We ran r²SCAN+U on Ca2MnO6H6 (space group P21/c, No. 14) (remark: the magnetic order is undecided) and found that its magnetization M is 0.33 Bohr magnetons per atom.